[r²SCAN] CaZn3 in Cmcm: electric field gradient (EFG) Vzz at calcium nuclei = 1.37 ×10²¹ V/m², asymmetry parameter of the electric field gradient at Ca = 0.61, absolute value of eQV_zz/h at the calcium nucleus = 1.35 MHz, highest-frequency Ca NQR line = 0.278 MHz
[r²SCAN+rVV10] ReP2H8Br6 in Fm-3m: electric field gradient (EFG) Vzz at bromine nuclei = 32.7 ×10²¹ V/m², asymmetry parameter of the electric field gradient at Br = 0.00, absolute value of eQV_zz/h at the bromine nucleus = 244 MHz, highest-frequency Br NQR line = 122 MHz
[r²SCAN] rosiaite-type strontium metaantimonate: electric field gradient (EFG) Vzz at strontium nuclei = -3.77 ×10²¹ V/m², asymmetry parameter of the electric field gradient at Sr = 0.00, absolute value of eQV_zz/h at the strontium nucleus = 27.8 MHz, highest-frequency Sr NQR line = 4.64 MHz, electric field gradient (EFG) Vzz at antimony nuclei = 4.00 ×10²¹ V/m², asymmetry parameter of the electric field gradient at Sb = 0.00
[r²SCAN+rVV10] Rb3PbCl5 (rubidium lead chloride) in Pnma: electric field gradient (EFG) Vzz at lead nuclei = 4.86 ×10²¹ V/m², asymmetry parameter of the electric field gradient at Pb = 0.80